- α-quartz SiO2(0001) with 9.7 geminal silanols per nm², recoil ejection of OH from the surface, 1.44 nm² cell, 0 K, initial velocity along the outward normal given to the whole OH unit, which is anchored by 1 O-Si bond and whose O sits 0.01 Å below the top atom: DFT-r2SCAN pre-recoil O–Si bond distance between the kicked species and the surface 1.64 Å, O-H bond length within the group (before the kick) 0.98 Å, net charge of the group from Bader analysis before the impulse -0.79 e, net Bader charge of the kicked oxygen atom prior to recoil -1.50 e, mean Bader charge ⟨q_Si⟩ of its bonding partners before the recoil 3.22 e